DFT results

We ran r2SCAN on a neutral Cs-on-Rb antisite in CsRb2Au3As2 (space group R-3m) (32-atom cell) and found that its mean outward displacement of first-shell atoms from the defect site is 0.019 Å and its maximum atomic displacement in the host lattice is 0.039 Å.

When neutral antisite Ir on the Sc sublattice in intermetallic Sc2HfIr9 (space group P4/mmm) (24-atom cell) is calculated with r2SCAN, the mean outward displacement of first-shell atoms from the defect site is -0.047 Å and the maximum atomic displacement in the host lattice is 0.075 Å.

When neutral antisite Au on the Mg sublattice (site 2 of 2) in intermetallic Mg2Au (space group Pnma) (24-atom cell) is calculated with r2SCAN, the mean outward displacement of first-shell atoms from the defect site is -0.044 Å and the maximum atomic displacement in the host lattice is 0.400 Å.

We ran r2SCAN on a neutral In monovacancy (site 3 of 4) in indium aluminum nitride In2AlN3 (space group P3m1) (36-atom cell) and found that its mean outward displacement of first-shell atoms from the defect site is 0.092 Å and its maximum atomic displacement in the host lattice is 0.166 Å.

When a neutral Mn monovacancy in HMnNiO3 (space group Cmc2_1) (24-atom cell) is calculated with r2SCAN, the mean outward displacement of first-shell atoms from the defect site is 0.135 Å and the maximum atomic displacement in the host lattice is 0.326 Å.

When a neutral Ag monovacancy in silver copper titanium sulfide Ag2CuTiS4 (space group I-42m) (40-atom cell) is calculated with r2SCAN, the mean outward displacement of first-shell atoms from the defect site is -0.040 Å and the maximum atomic displacement in the host lattice is 0.146 Å.

We ran r2SCAN on a neutral Cd monovacancy in ytterbium cadmium sulfide Yb2CdS4 (space group I4_1/amd) (28-atom cell) and found that its mean outward displacement of first-shell atoms from the defect site is 0.091 Å and its maximum atomic displacement in the host lattice is 0.092 Å.

We ran r²SCAN+rVV10 on a neutral Te vacancy (site 4 of 4) in PtSeTe (space group P3m1) (36-atom cell) and found that its mean outward displacement of first-shell atoms from the defect site is 0.009 Å and its maximum atomic displacement in the host lattice is 0.072 Å.

When a neutral Se monovacancy (site 5 of 7) in ordered ZnS0.125Se0.875 (space group P3m1) (48-atom cell) is calculated with r2SCAN, the mean outward displacement of first-shell atoms from the defect site is -0.398 Å and the maximum atomic displacement in the host lattice is 0.659 Å.

When a neutral In monovacancy in titanium indium nitride Ti2InN (space group R3m) (28-atom cell) is calculated with r2SCAN, the mean outward displacement of first-shell atoms from the defect site is -0.038 Å and the maximum atomic displacement in the host lattice is 0.112 Å.

We ran r2SCAN on a neutral Ir-on-Ni antisite in YScIrNi (space group F-43m) (32-atom cell) and found that its mean outward displacement of first-shell atoms from the defect site is 0.006 Å and its maximum atomic displacement in the host lattice is 0.025 Å.

We ran r2SCAN on neutral antisite La on the In sublattice in lanthanum indium fluoride LaInF6 (space group Fm-3m) (32-atom cell) and found that its mean outward displacement of first-shell atoms from the defect site is 0.139 Å and its maximum atomic displacement in the host lattice is 0.139 Å.

When a neutral Sb-on-In antisite (next to 3 P and 1 Sb) in In2Ga4P3Sb3 (space group P3m1) (48-atom cell) is calculated with r2SCAN, the mean outward displacement of first-shell atoms from the defect site is 0.119 Å and the maximum atomic displacement in the host lattice is 0.149 Å.

When a neutral Ti-on-Hf antisite (site 2 of 2) in Hf3TiC4 (space group Pmmm) (32-atom cell) is calculated with r2SCAN, the mean outward displacement of first-shell atoms from the defect site is -0.036 Å and the maximum atomic displacement in the host lattice is 0.040 Å.

When a neutral Hg monovacancy in ordered Mg0.25Cd0.5Hg0.25S (space group Pm) (32-atom cell) is calculated with r2SCAN, the mean outward displacement of first-shell atoms from the defect site is -0.038 Å and the maximum atomic displacement in the host lattice is 0.138 Å.

When neutral antisite Sn on the Au sublattice in intermetallic AuCuNi3Sn2 (space group P1) (35-atom cell) is calculated with r2SCAN, the mean outward displacement of first-shell atoms from the defect site is 0.035 Å and the maximum atomic displacement in the host lattice is 0.238 Å.

When a neutral Si monovacancy in scandium palladium silicide Sc6PdSi2 (space group P31m) (27-atom cell) is calculated with r2SCAN, the mean outward displacement of first-shell atoms from the defect site is 0.042 Å and the maximum atomic displacement in the host lattice is 0.384 Å.

We ran r2SCAN on neutral antisite Sc on the Hf sublattice (site 1 of 2) in ordered Sc1.5In0.5HfN3 (space group Pm) (24-atom cell) and found that its mean outward displacement of first-shell atoms from the defect site is 0.018 Å and its maximum atomic displacement in the host lattice is 0.025 Å.

When a neutral Cs vacancy in Cs2CuMnCl6 (space group I4/mmm) (30-atom cell) is calculated with r2SCAN, the mean outward displacement of first-shell atoms from the defect site is -0.011 Å and the maximum atomic displacement in the host lattice is 0.212 Å.

When a neutral Zr monovacancy in zirconium aluminum carbide Zr2AlC (space group R-3m) (28-atom cell) is calculated with r2SCAN, the mean outward displacement of first-shell atoms from the defect site is 0.137 Å and the maximum atomic displacement in the host lattice is 0.138 Å.

We ran r2SCAN on a neutral Ni-on-Ir antisite (next to 9 Ir and 3 Ni) in Ir3Ni (space group P-6m2) (36-atom cell) and found that its mean outward displacement of first-shell atoms from the defect site is -0.015 Å and its maximum atomic displacement in the host lattice is 0.031 Å.

We ran r2SCAN on a neutral Nb-on-K antisite in KNbO3 (space group Amm2) (30-atom cell) and found that its mean outward displacement of first-shell atoms from the defect site is -0.045 Å and its maximum atomic displacement in the host lattice is 0.367 Å.

When a neutral Cu vacancy (site 3 of 3) in AgCu2 (space group C2/m) (36-atom cell) is calculated with r2SCAN, the mean outward displacement of first-shell atoms from the defect site is -0.158 Å and the maximum atomic displacement in the host lattice is 0.179 Å.

We ran r2SCAN on neutral antisite Ni on the Ga sublattice (next to 3 Ni and 3 Pd) in intermetallic La2Pd3NiGa2 (space group P3m1) (32-atom cell) and found that its mean outward displacement of first-shell atoms from the defect site is -0.029 Å and its maximum atomic displacement in the host lattice is 0.081 Å.